Calculations on AgBr2CsI (I4/mmm, No. 139) with GAM yield a calculated electronic band gap of 0.00 eV. Calculations on PdS2SeSi (C2/m, No. 12) with OFR2 yield a calculated E_g^dir of 1.311 eV. Calculations on NaO2Ta (P6_3/mmc, No. 194) with PBEsol yield an average volume per atom of 10.8 A^3/atom. With PBEsol+DMFT, we obtain for La4Ni3O8 (I4/mmm, No. 139) a long-time d-shell moment in the paramagnet (maximum over sites) of 0.485 μ_B, a largest instantaneous d-shell magnetic moment of 1.055 μ_B and an effective mass enhancement of 3.321. With PET-OMat-S (machine-learned potential), we obtain for NiPd5 (C2/m, No. 12) (remark: without LO-TO splitting) an ω_max(Γ) of 225 cm⁻¹. With RPA@r²SCAN, we obtain for AgCoW2 (Pmm2, No. 25) (remark: doubtful: it includes the strain energy of another functional's geometry) a formation energy of 0.55 eV atom⁻¹. With PBEsol, we obtain for Br3Rb2Tl (Immm, No. 71) (at the lattice parameters of K2TlBr3) a Debye temperature (elastic) of 130.2 K. With HSE06, we obtain for BiBr6CaCs (P-31c, No. 163) a cell length a of 7.533 Å, a c-axis lattice parameter of 16.12 Å, a theoretical density of 3.612 g/cm³ and an average nearest-neighbour interatomic distance of 2.967 Å. Calculations on CrAg3Se4 (P-43m) with PBEsol yield a formation energy of -0.10 eV atom⁻¹. Calculations on Pd2PuSi2 (I4/mmm, No. 139) ((110) in-plane biaxial strain of +2.4%) with LDA (VWN) yield an electronic density of states near the Fermi level (within about 0.4 eV) of 1.666 states/eV per atom and a largest local spin magnetic moment μ_spin of 4.837 μ_B. Calculations on Co5Ni7 (Cmmm, No. 65) with r²SCAN yield a calculated electronic band gap of 0.00 eV. With MN15-L, we obtain for CIN (R3m) an effective mass of electrons of 0.74 mₑ.